DFT results

Task: estimate the r2SCAN result for orthorhombic In8AsPSb6 (Imm2) (+1.5% uniaxial strain along [100]).
Answer: energy relative to the unstrained cell 1.289 meV/atom and uniaxial stress, positive in tension 0.856 GPa

Q: What does revTPSS give for indium antimonide-I (+2% uniaxial strain along [001])?
A: The energy relative to the unstrained cell is 1.317 meV/atom and the uniaxial stress, positive in tension is 0.747 GPa.

Task: estimate the PET-OMat-S (machine-learned potential) result for TaNbO5 (Pm) (+3% biaxial strain in the (001) plane).
Answer: energy relative to the unstrained cell 33.73 meV/atom and mean in-plane stress, positive in tension 12.09 GPa

Q: What does rSCAN give for Mo2S3Se (P3m1) (-1.5% uniaxial strain along [1-100]) (remark: doubtful: it includes the strain energy of another functional's geometry)?
A: The energy relative to the unstrained cell is 6.720 meV/atom.

Task: estimate the PET-OMat-S (machine-learned potential) result for rhombohedral V3MoO6 (R3) (+1.6% biaxial strain in the (0001) plane).
Answer: energy relative to the unstrained cell 4.923 meV/atom and mean in-plane stress, positive in tension 4.389 GPa

Task: estimate the PET-OMAD-S (machine-learned potential) result for tetragonal Pb2AlNbO6 (P4/mmm) (-1% biaxial strain in the (100) plane).
Answer: energy relative to the unstrained cell 2.680 meV/atom and mean in-plane stress, positive in tension -3.593 GPa

Task: estimate the MACE-MPA-0 (machine-learned potential) result for rhombohedral InGa2AlO6 (R3) (-1.5% biaxial strain in the (0001) plane).
Answer: energy relative to the unstrained cell 6.005 meV/atom and mean in-plane stress, positive in tension -6.295 GPa

Q: What does r2SCAN give for Si5C4Ge (Imm2) (-2.25% biaxial strain in the (001) plane, other dimensions held) (remark: doubtful)?
A: The energy relative to the unstrained cell is 17.13 meV/atom.

Task: estimate the SCAN result for NaH (Fm-3m) (+0.5% biaxial strain in the (001) plane).
Answer: energy relative to the unstrained cell 0.051 meV/atom and mean in-plane stress, positive in tension 0.277 GPa

Task: estimate the PET-MAD-S 1.6 (machine-learned potential) result for monoclinic ordered PtGe0.375Si0.625 (Pm) (+1.5% shear strain between [010] and [100]).
Answer: energy relative to the unstrained cell -0.321 meV/atom and shear stress 0.577 GPa

Task: estimate the PBEsol result for monoclinic In4N3Cl3 (Cm) (+1% biaxial strain in the (001) plane).
Answer: energy relative to the unstrained cell 0.936 meV/atom and mean in-plane stress, positive in tension 0.798 GPa

Q: What does r2SCAN give for Y2Sc2InGa2N7 (Imm2) (+2% biaxial strain in the (010) plane, other dimensions held) (remark: doubtful)?
A: The energy relative to the unstrained cell is 13.42 meV/atom.

Q: What does SevenNet-l3i5 (machine-learned potential) give for orthorhombic TiVMn2B2 (Fmm2) (+3% shear strain between [010] and [100])?
A: The energy relative to the unstrained cell is 4.924 meV/atom and the shear stress is 5.219 GPa.

Q: What does EAM (force field) give for tetragonal PtPb4 (P4/nbm) (-1.5% biaxial strain in the (100) plane)?
A: The energy relative to the unstrained cell is 1.095 meV/atom and the mean in-plane stress, positive in tension is -0.386 GPa.

Q: What does PBEsol give for rhombohedral MgO2 (magnesium peroxide) (R-3m) (+1.8% shear strain between [1-100] and [0001])?
A: The energy relative to the unstrained cell is 0.569 meV/atom and the shear stress is 1.015 GPa.

Task: estimate the PET-OMat-S (machine-learned potential) result for 15R-zinc sulfide (-3.6% uniaxial strain along [11-20], other dimensions held).
Answer: energy relative to the unstrained cell 9.999 meV/atom and uniaxial stress, positive in tension -4.523 GPa

Q: What does PBEsol give for PtCoO2 (R-3m) (-3% uniaxial strain along [11-20]) (remark: doubtful)?
A: The energy relative to the unstrained cell is 8.883 meV/atom.

Q: What does PET-OMat-S (machine-learned potential) give for antifluorite sodium selenide (Fm-3m) (-1% biaxial strain in the (110) plane)?
A: The energy relative to the unstrained cell is 0.704 meV/atom and the mean in-plane stress, positive in tension is -0.432 GPa.

Task: estimate the revPBE result for monoclinic TiSiO4 (titanium orthosilicate) (C2) (+4.5% uniaxial strain along [001], other dimensions held).
Answer: energy relative to the unstrained cell 8.040 meV/atom and uniaxial stress, positive in tension 3.343 GPa

Q: What does SevenNet-l3i5 (machine-learned potential) give for tetragonal Sr2RuTaO6 (P4/mmm) (+2.25% uniaxial strain along [110], other dimensions held)?
A: The energy relative to the unstrained cell is 5.530 meV/atom and the uniaxial stress, positive in tension is 5.899 GPa.

Q: What does PET-OMAD-S (machine-learned potential) give for Ta2ZnSn (Pmmm) (+0.8% biaxial strain in the (001) plane)?
A: The energy relative to the unstrained cell is 1.955 meV/atom and the mean in-plane stress, positive in tension is 2.462 GPa.

Task: estimate the PET-MAD-S 1.6 (machine-learned potential) result for monoclinic CuGaW2O8 (P2) (-3.6% uniaxial strain along [001], other dimensions held).
Answer: energy relative to the unstrained cell 13.57 meV/atom and uniaxial stress, positive in tension -11.69 GPa

Q: What does PET-OMat-S (machine-learned potential) give for orthorhombic InAl5Sb6 (C222) (+3.6% uniaxial strain along [100], other dimensions held)?
A: The energy relative to the unstrained cell is 8.556 meV/atom and the uniaxial stress, positive in tension is 2.416 GPa.

Q: What does PET-OMAD-S (machine-learned potential) give for cubic cesium antimonide (-2.4% uniaxial strain along [110])?
A: The energy relative to the unstrained cell is -1.335 meV/atom and the uniaxial stress, positive in tension is -0.034 GPa.